Computed values

PBEsol+D3 run on (001) B1 AlN surface, d_slab = 10.1 Å finished: electron affinity = 1.41 eV; vs experimental value: AlN (P63mc): electron affinity = 1.9 eV